model 2 of the SiO2/Si(001) interface, Si dangling bond (backed by three Si, a centre of the Pb family) with added F near the interface, 1.1 Å into the Si from interface 1 by HSE06 (remark: one site in one model; the site was built around H, so may be tight; a lower structure may be missing; not checked against measurements) => passivation reaction energy (negative if exothermic) exchanging atoms with F2 molecules (Fermi level at mid-gap of Si) -4.67 eV, passivation reaction energy (negative if exothermic) from HF, releasing 1/2 H2 (Fermi level at mid-gap of Si) -1.76 eV